VPd7 (I4/mmm) (ε = +2% along [110], all other strain components zero) was studied in HSE06 hybrid DFT (remark: without LO-TO splitting), where its top zone-centre optical mode equals 230 cm^-1.